formula & symmetry & functional & near-Fermi-level density of states (DOS, window half-width ≈ 0.2 eV) [states/eV per atom] \\
\hline
InBi$_{2}$Se$_{4}$ & R-3m & HISS & 0.582 \\